DFT results

* La6Ge2RuS14 [P3]: r2SCAN meta-GGA calculated VBM–CBM gap 1.49 eV
* Cr3Se3S [Cm]: r2SCAN meta-GGA calculated VBM–CBM gap 0.00 eV